Computed values

Task: estimate the r2SCAN meta-GGA result for CsRb4ICl4 in Imm2, orthorhombic.
Answer: maximum phonon frequency at Γ (simulation cell) 145.8 cm-1 and mixing enthalpy with respect to Immm CsRb4I5 and Immm CsRb4Cl5 16.29 meV atom⁻¹

Task: estimate the DFT (PBEsol) result for In2Ga2As3P in R3m.
Answer: maximum phonon frequency at Γ (simulation cell) 361.0 cm-1 and mixing enthalpy with respect to R-3m InGaP2 and R-3m InGaAs2 1.964 meV atom⁻¹

Task: estimate the DFT-LDA result for BaSnO3 in Imma, orthorhombic.
Answer: maximum phonon frequency at Γ (simulation cell) 754.5 cm-1

Q: What does r2SCAN meta-GGA give for Sr3Al2As4 in C2/c, monoclinic?
A: The maximum phonon frequency at Γ (simulation cell) is 346.5 cm-1.

Task: estimate the PET-OMat-S (machine-learned potential) result for Ga3AlSb4 in Pm.
Answer: maximum phonon frequency at Γ (simulation cell) 300.8 cm-1

Q: What does PET-MAD-S 1.6 (machine-learned potential) give for Hf2CuAg in Cmm2, orthorhombic?
A: The maximum phonon frequency at Γ (simulation cell) is 169.7 cm-1 and the mixing enthalpy with respect to P4/nmm HfCu and P4/nmm HfAg is 20.08 meV atom⁻¹.

Q: What does MACE-MPA-0 (machine-learned potential) give for PdPtNi2GeSi in P4mm, tetragonal?
A: The maximum phonon frequency at Γ (simulation cell) is 393.7 cm-1 and the mixing enthalpy with respect to P4mm Pt2Ni2GeSi and P4mm Pd2Ni2GeSi is -11.70 meV atom⁻¹.

Q: What does DFT (PBEsol) give for CsKGaCl5 in Imm2, orthorhombic?
A: The maximum phonon frequency at Γ (simulation cell) is 344.2 cm-1.

Q: What does r2SCAN meta-GGA give for CaO in P63/mmc, hexagonal?
A: The maximum phonon frequency at Γ (simulation cell) is 535.4 cm-1.

Q: What does HSE06 hybrid DFT give for Ba3SrAsBiO in Imm2, orthorhombic?
A: The maximum phonon frequency at Γ (simulation cell) is 269.2 cm-1 and the mixing enthalpy with respect to I4mm Sr4AsBiO and I4mm Ba4AsBiO is -11.46 meV atom⁻¹.

Q: What does SevenNet-l3i5+D3(BJ) (machine-learned potential) give for KMgAgTe2 in I-4m2?
A: The maximum phonon frequency at Γ (simulation cell) is 237.3 cm-1.

Q: What does HSE06 hybrid DFT give for Sr2HgAs2 in Cmc21?
A: The maximum phonon frequency at Γ (simulation cell) is 170.4 cm-1.

Q: What does optPBE-vdW give for BaSe2O6 in R3, rhombohedral?
A: The maximum phonon frequency at Γ (simulation cell) is 823.3 cm-1.

Q: What does vdW-DF3-opt1 give for Ba3GeO in Pm-3m?
A: The maximum phonon frequency at Γ (simulation cell) is 321.2 cm-1.

Q: What does MACE-MPA-0 (machine-learned potential) give for Pb2Sn2SeS2Te in Pmmm, orthorhombic?
A: The maximum phonon frequency at Γ (simulation cell) is 198.8 cm-1.

Q: What does MACE-MPA-0 (machine-learned potential) give for ordered Al0.5In0.5Se in P4/mmm, tetragonal?
A: The maximum phonon frequency at Γ (simulation cell) is 156.2 cm-1 and the mixing enthalpy with respect to Fm-3m InSe and Fm-3m AlSe is 51.44 meV atom⁻¹.

Task: estimate the HSE06 hybrid DFT result for Ca3HfZr2N6 in C2/m, monoclinic.
Answer: maximum phonon frequency at Γ (simulation cell) 628.9 cm-1 and mixing enthalpy with respect to R-3m CaHfN2 and R-3m CaZrN2 0.509 meV atom⁻¹

Task: estimate the r2SCAN meta-GGA result for V2O5 in P-1, triclinic (under 6 GPa pressure).
Answer: maximum phonon frequency at Γ (simulation cell) 1006 cm-1

Q: What does DFT (PBEsol) give for Ca5MgGe2O2 in Imm2, orthorhombic?
A: The maximum phonon frequency at Γ (simulation cell) is 389.5 cm-1.

Task: estimate the r2SCAN meta-GGA result for Mg3Zn2S2SeTe2 in Cm.
Answer: maximum phonon frequency at Γ (simulation cell) 354.5 cm-1 and mixing enthalpy with respect to Cm Zn5S2SeTe2 and Cm Mg5S2SeTe2 42.35 meV atom⁻¹

Q: What does SevenNet-0 (machine-learned potential) give for Y3Zn2Al in C2/m, monoclinic?
A: The maximum phonon frequency at Γ (simulation cell) is 214.1 cm-1.

Task: estimate the HSE06+D3(BJ) result for Bi4SeS3Te2 in Pm, monoclinic.
Answer: maximum phonon frequency at Γ (simulation cell) 248.4 cm-1 and mixing enthalpy with respect to R-3m Bi2Se2Te and R-3m Bi2S2Te 0.771 meV atom⁻¹

Q: What does SevenNet-l3i5 (machine-learned potential) give for Rh5Ni in P4/mmm, tetragonal?
A: The maximum phonon frequency at Γ (simulation cell) is 294.3 cm-1.

Q: What does r2SCAN meta-GGA give for La3AlC in Pm-3m, cubic?
A: The maximum phonon frequency at Γ (simulation cell) is 396.1 cm-1, the Poisson's ratio (Hill) is 0.230, the longitudinal wave velocity of the polycrystalline aggregate is 4.526 km/s, the shear sound speed (polycrystalline) is 2.679 km/s and the θD from the mean sound velocity is 289.7 K.